AuPd2Sn (space group P4/mmm) was studied in DFT-PBEsol, where its density of states within about 0.4 eV of the Fermi level equals 0.497 states/eV per atom. Within DFT-PBEsol, a Rh substitutional on Nb in NbO (space group Pm-3m) (dopant: Rh, 8.33%) is found to have a density of states within about 0.4 eV of the Fermi level of 0.431 states/eV per atom, a spin polarisation near the Fermi level of -4.03 %, a net spin moment of the cell of 1.006 μB and a largest spin moment on one atom of 0.738 μB. A neutral Mg vacancy in BaMg2InGa (space group I4mm) (25-atom cell) was studied in HSEsol, where its density of states within about 0.4 eV of the Fermi level equals 0.487 states/eV per atom. A neutral Pt vacancy (site 3 of 3) in La2Pt4Ga3Si (space group C222) (30-atom cell) was studied in HSEsol, where its density of states within about 0.4 eV of the Fermi level equals 0.432 states/eV per atom. A neutral Mo vacancy in Ba2TiMoO6 (space group Fm-3m) (40-atom cell) was studied in DFT-r2SCAN (remark: doubtful), where its density of states within about 0.4 eV of the Fermi level equals 0.123 states/eV per atom. Within DFT-r2SCAN, a neutral Co vacancy (site 3 of 5) in Co3Nb (space group P3m1) (36-atom simulation cell) (remark: not the ground state) is found to have a density of states within about 0.4 eV of the Fermi level of 1.094 states/eV per atom, a spin polarisation near the Fermi level of -29.88 %, a net spin moment of the cell of 43.15 μB and a largest spin moment on one atom of 1.839 μB. Within DFT-HSE06, a neutral Mo vacancy in C2MoTaV (space group R3m) (35-atom simulation cell) is found to have a density of states within about 0.4 eV of the Fermi level of 0.399 states/eV per atom. A Cl substitutional on Te in P2Pd7SnTe2 (space group I4/mmm) (1 out of 4) was studied in HSEsol (remark: doubtful: the average over energy may be far from the value at the Fermi level itself, and can even change the other way), where its density of states within about 0.4 eV of the Fermi level equals 0.275 states/eV per atom. A Ni substitutional on Ru (site 3 of 3) in Co2Ru5 (space group R-3m) (dopant: Ni, 5%) was studied in rMS-RPBEl, where its density of states within about 0.4 eV of the Fermi level equals 1.053 states/eV per atom, its spin polarisation near the Fermi level equals -15.25 %, its net spin moment of the cell equals 14.89 μB and its largest spin moment on one atom equals 1.817 μB. Within DFT-HSE06, neutral H in an interstitial position in Cu8Ni4Y (space group C2/m) (26-atom simulation cell) is found to have a density of states within about 0.4 eV of the Fermi level of 0.316 states/eV per atom. Within DFT-HSE06, a neutral Al vacancy (site 2 of 3) in Hf2CoAl8 (space group P4/mmm) (33-atom cell) is found to have a density of states within about 0.4 eV of the Fermi level of 0.286 states/eV per atom. Within HISS, Co substituting for Ni (site 1 of 2) in FePdNi6 (space group P-6m2) (1 in 18) is found to have a density of states within about 0.4 eV of the Fermi level of 0.208 states/eV per atom, a spin polarisation near the Fermi level of -15.79 %, a net spin moment of the cell of 28.34 μB and a largest spin moment on one atom of 3.392 μB. A neutral Ti vacancy in CoSiTi (space group P4/nmm) (24-atom simulation cell) was studied in DFT (LDA) (remark: doubtful: the average over energy may be far from the value at the Fermi level itself, and can even change the other way), where its density of states within about 0.4 eV of the Fermi level equals 0.804 states/eV per atom. An Au substitutional on Pd in Ni7Pd (space group Fm-3m) (1 out of 4) was studied in DFT-PBEsol, where its density of states within about 0.4 eV of the Fermi level equals 1.519 states/eV per atom and its largest spin moment on one atom equals 0.710 μB. An Al substitutional on As in AsCZr3 (space group Cmcm) (1 out of 6) was studied in optPBE-vdW, where its density of states within about 0.4 eV of the Fermi level equals 0.533 states/eV per atom. Within r2SCAN+D3(BJ), ordered ZrSe0.75Te1.25 (space group Pm) is found to have a density of states within about 0.4 eV of the Fermi level of 0.215 states/eV per atom.